Calculated properties

crystal & symmetry & case & method & remark & ⁶⁹Ga A-tensor eigenvalue of least magnitude [MHz] & ⁶⁹Ga A-tensor eigenvalue of intermediate magnitude [MHz] & ⁶⁹Ga principal hyperfine coupling constant (largest in magnitude) [MHz] \\
\hline
β-Ga2O3 & C2/m & Sr on Ga's site, charge +1, spin 1, on the Ga site with 6 O at a mean 2.00 Å, about Cs symmetry, nucleus: Ga with 6 O at 1.93 to 2.08 Å, 4.11 Å from the atom with the most spin, mean of 2 alike & HSE & a lower, rearranged state exists; the isotropic part lacks core polarization & -13.7 & -17.0 & -17.2 \\
GaN & - & zinc dopant on a gallium site neighboring a zinc dopant on a gallium site, charge -1, spin 1/2, about Cs symmetry, nucleus: Ga with 4 N at 1.92 to 1.95 Å, 3.7 Å from the atom with the most spin, mean of 2 alike & HSE & the isotropic part lacks core polarization & -16.7 & -17.5 & -18.0 \\